{"formula": "SiH₂F on the Si-terminated (111) surface of CoSi₂", "xc": "rev-vdW-DF2", "q_Bader(ads) [e]": -0.01, "work function shift on adsorption at 1 adsorbate per 1.12 nm² [eV]": 0.29, "highest harmonic wavenumber of the adsorbate [cm-1]": 2090}
{"formula": "dried amorphous SiO2, with strained, exposed Si and 1.4 free OH per nm²", "case": "reaction B2H6 → B2H5* + H* (in which further bonds part too, opening one of the surface's Si-O bonds), 1.45 nm² cell, gas at 10 Pa", "xc": "transition-state theory on ωB97M-V//r2SCAN+rVV10", "remark": "r2SCAN+rVV10 missed its lab check on sticking probabilities; one patch of a glass that a learned potential made; other bonds change too; the slab has a lower form", "lg(k_rev/s⁻¹), T = 250 °C": -4.4}
{"formula": "a parallel bilayer of HfS2 on GaS in AbbA BcA stacking", "case": "sites lettered from the bottom, anions in capitals, strained to a common lattice", "xc": "optB86b-vdW", "remark": "not checked against measurements; sensitive to the choice of valence shells", "interlayer distance between facing atomic planes [Å]": 3.050}
{"formula": "Ru", "sg": "P63/mmc", "case": "free-standing 1.22 nm thick (11-20) film, 9 atomic layers, 300 K, current along [0001]", "xc": "r2SCAN meta-GGA", "remark": "not checked against measurements; magnetic here, unlike the bulk, perhaps spuriously; functionals differ widely on its moments", "G_ball/W (ΔE_F = -0.2 eV) [G₀/nm]": 15.7, "G_ball/W (ΔE_F = -0.1 eV) [G₀/nm]": 16.3, "G_ball/W (ΔE_F = +0.1 eV) [G₀/nm]": 17.9, "G_ball/W (ΔE_F = +0.2 eV) [G₀/nm]": 17.7}